DFT results

Formula  Symmetry  Functional  Remark  Result
ordered Hg0.25Cd0.75O  Pmmm, #47  r2SCAN  -  ω_max(Γ) of the simulation cell 430.7 cm-1
Al2GaInLa  Cmcm, #63  MACE-MPA-0 (machine-learned potential)  -  ω_max(Γ) of the simulation cell 311.4 cm-1; energy of mixing ΔE_mix (reference states: LaGa2Al2 and LaIn2Al2, both in space group I4/mmm) -3.263 meV/atom
PbSnGe3Si3  Pm, #6  GFN1-xTB (tight binding)  -  ω_max(Γ) of the simulation cell 327.3 cm-1
TiMnIrSn  F-43m  PBEsol  -  ω_max(Γ) of the simulation cell 272.9 cm-1
Sn3ZrO8  Cm, #8  PET-OMat-S+D3(BJ) (machine-learned potential)  -  ω_max(Γ) of the simulation cell 851.0 cm-1; energy of mixing ΔE_mix (reference states: SnO2 and ZrO2, both in space group C2/m) -0.889 meV/atom
Al4Au5PtCa2  Cmmm, #65  r2SCAN  -  ω_max(Γ) of the simulation cell 356.1 cm-1
CuInS2  C2/m  r2SCAN  -  ω_max(Γ) of the simulation cell 421.2 cm-1
GaInAlBSbAs3  Pm, #6  PBEsol  -  ω_max(Γ) of the simulation cell 537.1 cm-1; energy of mixing ΔE_mix (reference states: AlInGaBAs4 and AlInGaBSb4, both in space group Pm) -8.734 meV/atom
ordered Si0.5Ge0.5S  Cm, #8  rVV10  -  ω_max(Γ) of the simulation cell 516.9 cm-1; energy of mixing ΔE_mix (reference states: SiS and GeS, both in space group Cmc21) 19.30 meV/atom
orthorhombic germanium(II) sulfide  -  LDA  doubtful: it relaxed to a cell whose proportions differ from the given one's by over 8%  ω_max(Γ) of the simulation cell 314.4 cm-1
TlHTe  P-1, #2  rVV10  doubtful: it relaxed to a cell whose proportions differ from the given one's by over 8%  ω_max(Γ) of the simulation cell 4206 cm-1
AlKSe2  C2, #5  r2SCAN  -  ω_max(Γ) of the simulation cell 449.7 cm-1
AgCuIn2S4  I-4  MACE-MPA-0 (machine-learned potential)  -  ω_max(Γ) of the simulation cell 299.0 cm-1
ordered Sr0.5Ca0.5Br2  P2/m, #10  rVV10  -  ω_max(Γ) of the simulation cell 214.0 cm-1
bismuth(III) telluride  Pnma, #62  PET-OMAD-S+D3(BJ) (machine-learned potential)  -  ω_max(Γ) of the simulation cell 139.6 cm-1
TiAg3LiS4  P-43m, #215  PBEsol  -  ω_max(Γ) of the simulation cell 367.7 cm-1; Hill-averaged Poisson ratio 0.334; longitudinal sound speed in the polycrystalline material 3.727 km s⁻¹; polycrystalline shear wave velocity 1.862 km s⁻¹; θD from the mean sound velocity 221.9 K
triiron silicide  I4/mmm, #139  r2SCAN  doubtful  ω_max(Γ) of the simulation cell 359.3 cm-1
CuC2NH2I  P-1, #2  HSE06+D3  -  ω_max(Γ) of the simulation cell 3202 cm-1
GdMg5  P2/m, #10  MACE-MPA-0 (machine-learned potential)  -  ω_max(Γ) of the simulation cell 215.9 cm-1
PbSn3Se2Te2  Fmm2, #42  PET-OMat-S (machine-learned potential)  -  ω_max(Γ) of the simulation cell 114.2 cm-1; energy of mixing ΔE_mix (reference states: Pb2SeTe and Sn2SeTe, both in space group Pmm2) 4.553 meV/atom
HfSnSe4  Cm  r2SCAN+D3(BJ)  -  ω_max(Γ) of the simulation cell 262.5 cm-1
Nb2SrBa3O9  P-3m1, #164  r2SCAN+D3(BJ)-ATM  -  ω_max(Γ) of the simulation cell 836.2 cm-1
InAlGa2P3As  Pm  HSE06  -  ω_max(Γ) of the simulation cell 432.4 cm-1; energy of mixing ΔE_mix (reference states: InGa3P3As and InAl3P3As, both in space group Amm2) -0.603 meV/atom
AuCu2Na3C6  C2/m, #12  HSE06  -  ω_max(Γ) of the simulation cell 2055 cm-1